DFT results

Experiment gives Ni2Si (Pnma) a bulk modulus of 147 GPa (Pbnm, third-order Birch-Murnaghan fit to 75 GPa, X-ray diffraction). According to vdW-DF2, orthorhombic Ni2Si (remark: it relaxed far from the starting structure) has a K0 of 145 GPa.